Computed values

Calculations on one impact of a neutral 8 eV He atom on bare W(100) (incident along the normal, on a line that passes 1.45 Å from W at the top and 1.35 Å from W 1.5 Å below the top, slab at 0 K, at the moment of the greatest force on the projectile) with r2SCAN meta-GGA (remark: not checked against measurements; one trajectory, not a mean) yield a PE vs. resting slab + distant projectile of 3.20 eV.

With r2SCAN+rVV10 on r2SCAN geometries, we obtain for one impact of a neutral 6.8 eV Xe atom on clean Pt(111) surface (projectile launched 45° from the normal, aimed to miss one top-layer platinum atom by 1.71 Å and another by 0.47 Å, 0 K substrate, taken when the projectile feels the strongest force) (remark: not checked against measurements; one trajectory, not a mean) a PE vs. resting slab + distant projectile of 1.85 eV.

With r2SCAN+rVV10 on r2SCAN geometries, we obtain for one impact of a neutral 5 eV Cl atom on bare Si(100) p(2x2) slab with tilted dimers (incident along the normal, on a line that passes 1.79 Å from Si at the top and 0.84 Å from Si 1.4 Å below the top, slab at 0 K, at the moment of the greatest force on the projectile) (remark: not checked against measurements; one trajectory, not a mean) a PE vs. resting slab + distant projectile of -0.39 eV.

Calculations on one impact of a neutral 25 eV H atom on clean monoclinic HfO2(-111) surface (incident along the normal, on a line that passes 0.80 Å from O 1.2 Å below the top and 1.59 Å from Hf 1.2 Å below the top, slab at 0 K, at the moment of the greatest force on the projectile) with r2SCAN meta-GGA (remark: not checked against measurements; one trajectory, not a mean) yield a PE vs. resting slab + distant projectile of 8.74 eV.

Calculations on one impact of a neutral 30 eV Ar atom on (0001)-oriented graphite (incident along the normal, aimed at a point 0.1 Å from the highest C atom, on a line that passes 0.10 Å from C at the top and 1.36 Å from C at the top, slab at 0 K, at the moment of the greatest force on the projectile) with r2SCAN+rVV10 on r2SCAN geometries (remark: not checked against measurements; one trajectory, not a mean) yield a PE vs. resting slab + distant projectile of 15.28 eV.